Simulation summary

Compound  Case  Method  Remark  ¹¹⁵In NQCC (C_Q) [MHz]
InGaZnO₄ with an amorphous structure  In atom (bonded to 4 O and 1 H; to 5 O without the defect; 2.00 Å from the defect) at an O vacancy holding one H (charge +1; as H on metal; the missing O was bonded to 2 In and 1 Ga; nearest metals Ga at 1.9 Å, In at 2.1 Å, In at 2.7 Å, In at 3.5 Å and In at 3.6 Å)  LAK on r2SCAN geometries  such values missed their lab check, which had only other elements; a learned potential made the glass; the sign means little, as η is near 1  -130